DFT results

tetragonal H4 K2 Mg1 (I4/mmm), ε_biax = +3.6% in the (001) plane; GW (G₀W₀@PBE); computed smallest valence-to-conduction band gap at the same k-point: 6.129 eV
CaI2 (P42/mnm); DFT-PBE; computed smallest valence-to-conduction band gap at the same k-point: 3.336 eV